First-principles data

PBE+D3(BJ) run on In2AlAs3(1 0 0) surface (No. 44), 4.2 Å film (remark: doubtful: it includes the strain energy of another functional's geometry) finished: surface formation energy = 0.63 J/m²
GFN1-xTB (tight binding) run on ordered Ga0.75Al0.25N (No. 6) finished: K0 = 97 GPa
GGA-PBEsol run on Si2CGe(11-20) surface (No. 160), 8.8 Å film finished: mean distance to the closest neighbouring atom = 2.004 Å, extent of the slab's atomic coordinates along the surface normal = 8.198 Å, separation of the closest pair of atoms = 1.803 Å
GGA-PBE run on Al2SeS, Sb substituting for Se in a sheet, 1 in 9 (remark: doubtful) finished: total spin magnetic moment of the cell = 1 μ_B